At the DFT-PBEsol level, SrNi2Pb2 [I4/mmm] shows a volume per atom of 22.6 Å³ per atom.
According to DFT-PBEsol, HfTi3N2 [P4mm] (+0.75% strain applied along the [001] axis) has a volume per atom of 12.8 Å³ per atom.
According to HSEsol, Hf3Rh [Pm-3n] has a near-Fermi-level density of states (DOS, window half-width ≈ 0.2 eV) of 0.752 states/eV per atom.
At the DFT-PBEsol level, Pt3Fe4 [R3] shows a polycrystalline transverse sound velocity of 2.269 km s⁻¹ and a Debye temperature (elastic) of 321.1 K.
According to vdW-DF2, PtInSi [P4/nmm] has a near-Fermi-level density of states (DOS, window half-width ≈ 0.2 eV) of 0.330 states/eV per atom.
At the DFT-r2SCAN level, RhAlCu2 [Pmm2] shows a B0 of 170 GPa.
According to DFT-PBEsol, Fe5Ga [P4/mmm] has a calculated E_gap of 0.00 eV.
According to DFT-PBEsol, Hf3Zr3RuBi2 [P-62m] has a near-Fermi-level density of states (DOS, window half-width ≈ 0.2 eV) of 0.939 states/eV per atom.